Simulation summary

RPA@PBEsol predicts that Co2Ni5Pd in Pm (remark: doubtful: it includes the strain energy of another functional's geometry) has a ΔH_mix relative to CoNi3 (R-3m) and CoPd3 (R-3m) of 27.83 meV per atom.